Calculated properties

Rb2MnCl5 in I4mm, #107 by r2SCAN+U+rVV10 => effective mass of electrons 3.70 m_0
Hf2MnSi2 in P4/mbm by r²SCAN => bulk modulus K 142 GPa
orthorhombic Ag2CrO4 by r²SCAN => formation energy from the elements -1.17 eV atom⁻¹ [observed: formation enthalpy -731.74 kJ/mol (298 K)]
Ni3Sn4 in C2/m, #12 by r²SCAN => number of electrons in occupied 3d states per Ni atom 8.9, occupied Ni 3d band center relative to the Fermi level -2.04 eV, number of electrons in occupied 5s states per Sn atom 1.5, occupied Sn 5s band center relative to the Fermi level -7.53 eV, number of electrons in occupied 5p states per Sn atom 2.7, occupied Sn 5p band center relative to the Fermi level -3.66 eV